Simulation summary

Crystal & Space group & System & Method & Remark & Result \\
\hline
Co$_{3}$O$_{6}$Pd$_{2}$Pt (100) & C2/m & 6.3 Å film & LDA & - & density of states within about 0.2 eV of the Fermi energy 0.724 states/eV per atom \\
ordered Sn$_{0.5}$Ge$_{0.5}$ (11$\bar{2}$0) & P6$_{3}$/mmc & 9.7 Å film & PBEsol & - & density of states within about 0.2 eV of the Fermi energy 0.532 states/eV per atom \\
ordered Zr$_{0.5}$Ti$_{0.5}$Si$_{2}$ (010) & Pmmn & 3.6 Å film & LDA & doubtful & density of states within about 0.2 eV of the Fermi energy 0.456 states/eV per atom \\
MoNTi & P3m1 & - & r2SCAN & - & density of states within about 0.2 eV of the Fermi energy 0.384 states/eV per atom; average band velocity magnitude at E$_{F}$ 5.165 10⁵ m/s \\
FeMo (010) & Cmme & 8.3 Å film & PBE & - & density of states within about 0.2 eV of the Fermi energy 0.847 states/eV per atom; spin polarization ratio near the Fermi energy -12.55 %; maximum local spin moment 2.647 μ_B \\
MoSeTe & Pmn2$_{1}$ & freestanding sheet, 3 layers & PBE+D3(BJ) & - & density of states within about 0.2 eV of the Fermi energy 0.315 states/eV per atom \\
RhRu$_{3}$ (010) & Pmmn & 4.3 Å film & PBE & - & density of states within about 0.2 eV of the Fermi energy 1.742 states/eV per atom \\
Mn$_{2}$NiZn (110) & P4/mmm & 8.2 Å film & PBE & - & density of states within about 0.2 eV of the Fermi energy 0.602 states/eV per atom; spin polarization ratio near the Fermi energy -24.67 %; maximum local spin moment 3.777 μ_B \\
Ni2GaAs & Pmn21 & (100) surface, 5.2 Å film & LDA & - & density of states within about 0.2 eV of the Fermi energy 0.644 states/eV per atom \\
ordered PdGe$_{0.5}$Si$_{0.5}$ & Pmc2$_{1}$ & - & LDA & doubtful & density of states within about 0.2 eV of the Fermi energy 0.251 states/eV per atom \\
CdI2-type rhodium ditelluride & - & - & r2SCAN & - & density of states within about 0.2 eV of the Fermi energy 0.523 states/eV per atom; average band velocity magnitude at E$_{F}$ 6.127 10⁵ m/s \\
CGe$_{2}$Si (11$\bar{2}$0) & R3m & 8.8 Å film & LDA & - & density of states within about 0.2 eV of the Fermi energy 0.319 states/eV per atom \\
CuRu (10$\bar{1}$0) & R$\bar{3}$m & 3.8 Å film & PBEsol & - & density of states within about 0.2 eV of the Fermi energy 1.520 states/eV per atom \\
Cu (copper) & - & (001) surface slab, about 14 Å thick, with Pd for the outermost Cu & WC & - & density of states within about 0.2 eV of the Fermi energy 0.460 states/eV per atom \\
monoclinic Cr$_{3}$Se$_{4}$ (110) & - & 7.0 Å film & RPBE & - & density of states within about 0.2 eV of the Fermi energy 0.385 states/eV per atom; spin polarization ratio near the Fermi energy 100 %; maximum local spin moment 3.480 μ_B \\
FeCoB & Fmmm & (110) surface, 7.1 Å film & PBEsol & doubtful & density of states within about 0.2 eV of the Fermi energy 0.765 states/eV per atom \\
BiPPd$_{2}$Sr (110) & I4mm & 6.6 Å film & optB88-vdW & - & density of states within about 0.2 eV of the Fermi energy 0.411 states/eV per atom \\
As$_{2}$BeGe & R3m & - & r2SCAN & - & density of states within about 0.2 eV of the Fermi energy 0.025 states/eV per atom \\
SnPbGe2 & P3m1 & - & PBE+D3(BJ) & - & density of states within about 0.2 eV of the Fermi energy 0.111 states/eV per atom \\
CNZr$_{2}$ (11$\bar{2}$0) & R$\bar{3}$m & 6.6 Å film & PBE & - & density of states within about 0.2 eV of the Fermi energy 0.519 states/eV per atom \\
HfC (hafnium(IV) carbide) & - & (001) surface slab, about 9 Å thick & PBEsol & - & density of states within about 0.2 eV of the Fermi energy 0.156 states/eV per atom \\
MoW$_{2}$ & C2/m & - & PBE & - & density of states within about 0.2 eV of the Fermi energy 0.512 states/eV per atom \\
Ga$_{2}$Y (11$\bar{2}$0) & P6/mmm & 12.7 Å film & PBE & - & density of states within about 0.2 eV of the Fermi energy 0.635 states/eV per atom \\
TiIn & P4/mmm & (110) surface, 10.5 Å film & PBEsol & - & density of states within about 0.2 eV of the Fermi energy 0.989 states/eV per atom \\